r2SCAN+rVV10 predicts that TlAgMgCl6 in P-31c has a mean Bader basin volume (Tl) of 17.7 Å³, a mean Bader basin volume (Ag) of 19.4 Å³, a mean Bader basin volume (Mg) of 5.5 Å³ and a mean Bader basin volume (Cl) of 28.8 Å³.
r2SCAN+rVV10 gives triclinic C<sub>15</sub>H<sub>13</sub>N<sub>3</sub>O<sub>3</sub> in #2 a nearest neighbours (C–H) of 1.08 Å, a nearest neighbours (O–N) of 1.23 Å, a nearest neighbours (N–N) of 1.33 Å, a nearest neighbours (C–N) of 1.35 Å, a nearest neighbours (C–O) of 1.36 Å and a nearest neighbours (C–C) of 1.38 Å.
r2SCAN+rVV10 predicts that trigonal Bi<sub>3</sub>SeTe<sub>2</sub> in #164 has a states at Fermi level with spin-orbit coupling of 0.05 per eV per atom.
r²SCAN gives orthorhombic Ag<sub>4</sub>Al<sub>4</sub>Y<sub>3</sub> in #71 a reflectance (450 nm) of 36 %, a reflectance (550 nm) of 47 %, a reflectance (633 nm) of 55 % and a reflectance (650 nm) of 57 %.
r²SCAN gives orthorhombic Ca<sub>3</sub>Ir<sub>4</sub>Si<sub>4</sub> in #71 a unscreened plasma energy of free electrons of 3.68 eV, a least unscreened plasma energy over polarisations of 2.37 eV, a lowest plasmon of 17.93 eV, a sunlight absorbed by an opaque piece of 43 %, a daylight through a 10 nm film of 27 % and a width of hyperbolic range of 0.13 eV.
r²SCAN gives monoclinic Cr<sub>5</sub>Se<sub>8</sub> in #12 a log moment slope with log volume of 0.43 and a hydrostatic bulk modulus of 40.3 GPa.
r²SCAN predicts that orthorhombic Ag<sub>2</sub>BaPd in #63 has a states at the Fermi level per eV per atom of its element (Ba 5d) of 0.51, a states at the Fermi level per eV per atom of its element (Pd 4d) of 0.17 and a states at the Fermi level per eV per atom of its element (Ag 4d) of 0.031.
r²SCAN predicts that tetragonal H<sub>2</sub>PoSr<sub>2</sub> in #139 has an electron effective mass of 0.37 m_e.
r²SCAN predicts that orthorhombic GaN<sub>3</sub>Sr<sub>3</sub> in #62 has an electron density of states mass of 0.28 m_e, an effective density of conduction states at 300 K of 3.8e+18 per cm³, a distance to the next conduction band of 0.22 eV, a hole mass of 1.8 m_e, a hole density of states mass of 5.1 m_e and an effective density of valence states at 300 K of 2.9e+20 per cm³.
r²SCAN gives cubic CoGa<sub>2</sub>Ir in #225 a reflectance (450 nm) of 47 %, a reflectance (550 nm) of 54 %, a reflectance (633 nm) of 59 % and a reflectance (650 nm) of 58 %.
r²SCAN gives tetragonal AgCsH<sub>2</sub> in #122 a field gradient Vzz (H) of 0.80 ×10²¹ V/m², a field gradient's asymmetry (H) of 0.01, a quadrupole coupling size (H) of 0.055 MHz and a highest NQR line (H) of 0.042 MHz.
r²SCAN gives orthorhombic In<sub>3</sub>La<sub>2</sub>Pt<sub>4</sub> in #64 a volume of 21.6 Å³/atom.
HSE06 predicts that CaLaCu2O5 in P4/mmm has a calculated least direct gap of 1.32 eV.
r2SCAN+rVV10 shifted to the HSE06 gap gives PbOs2O2Cl6 in Immm a refractive index at 589 nm (along a) of 7.12, a refractive index at 589 nm (along b) of 2.36 and a refractive index at 589 nm (along c) of 2.18.
r2SCAN+rVV10 gives PuAs in Fm-3m a sizes of spin moments (with spin-orbit coupling, Pu) of 4.59 μB.
r2SCAN+U predicts that ZnMnTi2O6 in R3 has an elastic constant (C11) of 332 GPa, an elastic constant (C12) of 164 GPa, an elastic constant (C13) of 108 GPa, an elastic constant (C33) of 252 GPa, an elastic constant (C44) of 46.6 GPa and an elastic constant (C14) of 18.1 GPa.